Calculations on a neutral B interstitial in NbRu3Al2 (Cmmm) (24-atom cell, from the pure elements) with PET-OMAD-S (machine-learned potential) yield an E_form of 1.60 eV.